DFT results

According to WC, MgZrTiO5(100) in C2/m, No. 12 (film thickness 10.0 Å) (remark: doubtful: it includes the strain energy of another functional's geometry) has a surface energy of 1.31 J/m2.